First-principles data

Compound; Space group; System; Functional; Remark; Result; experimental value
vanadium diboride; R-3m; -; r2SCAN; -; "D(E) averaged from about 0.2 eV below to about 0.2 eV above EF 0.489 states/eV per atom; mean Fermi velocity ⟨vF⟩ 4.302 10⁵ m/s; Hill shear modulus 185.7 GPa; polycrystalline Young's modulus (Hill) 445.8 GPa; C11 411.7 GPa; C12 168.4 GPa"; VB2 (P6/mmm): Young's modulus 510 GPa
Ni5SbTe2; I4/mmm; -; r²SCAN+rVV10; -; D(E) averaged from about 0.2 eV below to about 0.2 eV above EF 0.653 states/eV per atom; -
A15 V3Ge; Pm-3n; -; AM05; -; D(E) averaged from about 0.2 eV below to about 0.2 eV above EF 1.511 states/eV per atom; -
Ta2Mn2Ir3Rh; Fmmm; -; r2SCAN; -; "D(E) averaged from about 0.2 eV below to about 0.2 eV above EF 0.496 states/eV per atom; near-EF spin polarization -34.80 %; maximum spin magnetic moment on a single atom 3.745 μ_B"; -
Cd1 Ir1 Zn2; I-4m2; -; r²SCAN-L; -; "D(E) averaged from about 0.2 eV below to about 0.2 eV above EF 0.353 states/eV per atom; mean Fermi velocity ⟨vF⟩ 6.542 10⁵ m/s"; -
BaSrF2; R-3m; +1.5% biaxial strain in the (0001) plane; r²SCAN-L; -; "D(E) averaged from about 0.2 eV below to about 0.2 eV above EF 0.258 states/eV per atom; ΔE vs. the undeformed cell 1.965 meV per atom; mean biaxial stress (tension positive) 1.027 GPa"; -
Ag2 La1 Si2 Sr1; P-3m1; -; r2SCAN; -; D(E) averaged from about 0.2 eV below to about 0.2 eV above EF 0.416 states/eV per atom; -
La1 Mg6 Ti1; P4/mmm; -; LDA; not the ground state; "D(E) averaged from about 0.2 eV below to about 0.2 eV above EF 0.701 states/eV per atom; maximum spin magnetic moment on a single atom 0.000 μ_B"; -